Calculated properties

We ran rev-vdW-DF2 on dissociation of adsorbed cyclo[C(CH2CH3)CH2CH2CHCHCH] into cyclo[C(CH2CH3)CH2CHCHCHCH]* and H* on Mo(111) (remark: not checked against measurements) and found that its ΔEr (each adsorbed species calculated separately) is -0.21 eV.
When an In atom (bonded to 4 O; to 5 O without the defect; 3.29 Å from the defect) at interstitial H (charge +1; as a hydroxyl; nearest metals In at 2.7 Å, In at 2.8 Å, In at 3.1 Å, In at 3.2 Å and In at 3.2 Å) in amorphous In2O3 is calculated with HSE06 on r2SCAN geometries (remark: such values missed their lab check, which had only other elements; a learned potential made the glass; includes a lasting rearrangement of the glass), the ¹¹⁵In quadrupole coupling C_Q (eQV_zz/h) is -244 MHz.
We ran HSE06 ΔSCF on r2SCAN+rVV10 geometries on a Si atom (in H8NSi3; bonded to 3 H and N; Si-N 1.80 Å) of reacted trisilylamine (split into H8NSi3 (on O and Zn) and H (on Ga)) on bare amorphous InGaZnO4 (coverage 0.86 per nm²) (remark: not checked against measurements; one small patch, and a learned potential made the glass; other products may be lower) and found that its chemical shift of the silicon 2p3/2 binding energy relative to silicon bound to 3 H and N in SiH3(NSi2H6) vapour is 0.30 eV.
We ran HSE06 on magnesium on the titanium site in antiferrodistortive TiSrO3 (charge -1, spin 1/2, about C1 symmetry, nucleus: Sr with 12 O at 2.61 to 2.92 Å, 2.61 Å from the atom with the most spin) (remark: this charge is never the stable one; some of the distortion may be the host's own; the isotropic part lacks core polarization) and found that its a_iso(⁸⁷Sr) is 4.91 MHz and its axial part (A∥ − A_iso)/2 of the ⁸⁷Sr hyperfine interaction is -0.33 MHz.
We ran transition-state theory with Eckart tunneling on ωB97M-V//ωB97X-D3(BJ) on the gas-phase reaction MoOF4 + SiCl(OSiH3)3 → Mo(OSi(OSiH3)3)ClF4 (second reactant: a molecular model of a chloride; surface modeled: silica) (remark: not checked against measurements) and found that its base-10 logarithm of the limiting high-pressure rate constant k∞ in cm³ molecule⁻¹ s⁻¹ at 100 °C is -34.0, its base-10 logarithm of the limiting high-pressure rate constant k∞ in cm³ molecule⁻¹ s⁻¹ at 200 °C is -30.3, its base-10 logarithm of the limiting high-pressure rate constant k∞ in cm³ molecule⁻¹ s⁻¹ at 300 °C is -27.9 and its base-10 logarithm of the limiting high-pressure rate constant k∞ in cm³ molecule⁻¹ s⁻¹ at 400 °C is -26.1.
When rutile TiO2 with 1 Hf for Ti in 8 formula units ((110) film at -2% biaxial strain, space group C2/m, the ideal rutile cell's axes a ≤ b, single domain at 0 K and fixed strain) is calculated with LDA (remark: the same calculation in r2SCAN+rVV10 missed its lab check; for one orientation of the dopants; undoped rutile TiO2 comes out much too soft), the large-signal out-of-plane permittivity over ±1 MV/cm is 218, the electric-field-induced polarisation normal to the film plane at 1 MV/cm is 19.17 μC cm⁻² and the volumetric energy storage density (ESD) at 1 MV/cm applied across the film thickness is 6.40 J/cm³.
We ran a collision-limit estimate on r2SCAN-D4//PBE0-D3(BJ) on the gas-phase reaction Al(OMe)3 → Al(OMe)2 + OMe (remark: not checked against measurements) and found that its log10 of the upper limit to the high-pressure-limit rate constant (s⁻¹) at 200 °C is -29.5, its log10 of the upper limit to the high-pressure-limit rate constant (s⁻¹) at 300 °C is -21.0 and its log10 of the upper limit to the high-pressure-limit rate constant (s⁻¹) at 400 °C is -14.9.
We ran r2SCAN on r2SCAN+rVV10 geometries on a surface Si atom (bonded to 4 Ni and Si, and to C of the adsorbate; level with the adsorbate-free surface's top heavy atom; one of 3 alike) beside intact adsorbed benzene on bare NiSi(010), in the setting Pnma, whose b is the shortest axis (coverage 0.89 per nm²) (remark: the thin slab distorts; the surface is metastable, as it has a lower form) and found that its Bader atomic charge q(Si) in the electronic ground state is 0.65 e, its Bader charge on Si in the core-hole state, including the charge of the hole is -0.20 e and its range of initial-state Si 2p3/2 core-level shifts among like atoms (max − min) is 0.24 eV.
We ran a collision-limit estimate on CCSD(T)//PBE0-D3(BJ) on the gas-phase reaction WCl5(OMe) → WCl5 + OMe (remark: not checked against measurements; spin-orbit coupling is treated only roughly) and found that its log10 of the upper limit to the high-pressure-limit rate constant (s⁻¹) at 200 °C is -11.6, its log10 of the upper limit to the high-pressure-limit rate constant (s⁻¹) at 300 °C is -6.4 and its log10 of the upper limit to the high-pressure-limit rate constant (s⁻¹) at 400 °C is -2.7.
We ran r2SCAN+rVV10 on a surface Ir atom (bonded to O and 9 Ir, and to Mg of the adsorbate; 1.3 Å below the adsorbate-free surface's top heavy atom) beside intact adsorbed MgCp2 on Ir(111) with one fcc-bound O atom per four top-layer Ir atoms (2×2 periodicity) (coverage 0.98 per nm²) (remark: partly dissociated, with a bond stretched by over 18%) and found that its bonded Ir–O distance is 2.14 Å, its minimum bond distance r_min(Ir–Ir) is 2.63 Å, its upper end of the Ir–Ir bond-length range is 2.84 Å and its Ir–Mg bond length to the adsorbate is 2.64 Å.
We ran transition-state theory on optB88-vdW//r2SCAN+rVV10 on the reaction Ru(EtCp)2 → C14H17Ru* + H* (by C-H scission, and then H2O leaves to the gas; Ru(EtCp)2 = bis(ethylcyclopentadienyl)ruthenium) at a full inhibitor layer of acetylacetone (enol) (bound by Hacac + OH* → C5H7O2* + H2O; 2.8 per nm²), less one molecule per cell, on wurtzite-type CoO(0001) surface with a bridging OH coverage of 5.7 nm⁻² (model of the native oxide of Co) (1.40 nm² cell, gas at 10 Pa) (remark: not checked against measurements; this method nearly closes the oxide's gap; with estimated vibrations) and found that its Ea for desorption of the gaseous product (Arrhenius, 250 °C) is 0.67 eV and its log10 of the first-order rate constant for desorption of the gaseous product in s⁻¹ at 250 °C is 10.7.
We ran HSE06 on F_O point defect in a-SiO2 sandwiched by Pt(111) contacts (2.2 Å from the electrode's outer plane at interface 1, at a site bonded to 2 Pt + 1 Si, 9.9×10¹³ per cm²) (remark: one site in one model; includes a wider rearrangement of the stack; run without spin; not checked against measurements) and found that its formation energy at the Fermi energy of the electrode, using F2 and O2 molecules as chemical potential references is -1.58 eV.